Calculated properties

Fe₆Al₅Ge in P2/m by DFT-r2SCAN → volume dependence of the magnetic moment, ∂ln m/∂ln V 1.25, bulk modulus under hydrostatic loading 137 GPa
Cr₃N₂ in C2/m by DFT-r2SCAN → volume dependence of the magnetic moment, ∂ln m/∂ln V 2.88, bulk modulus under hydrostatic loading 122 GPa
TiMn in Fd3̄m by DFT-r2SCAN → volume dependence of the magnetic moment, ∂ln m/∂ln V 0.76, bulk modulus under hydrostatic loading 90.5 GPa
HfFeCo₂B in P4/mmm by DFT-r2SCAN → volume dependence of the magnetic moment, ∂ln m/∂ln V 7.69